formula, symmetry, functional, remark, result
Co2CuPtTi2W2, Fmmm, SevenNet-l3i5 (machine-learned potential), doubtful: it relaxed to a cell whose proportions differ from the given one's by over 8%, compression modulus 232 GPa
AlLiO2, I-42d, DFT-HSE06, -, calculated band gap 6.96 eV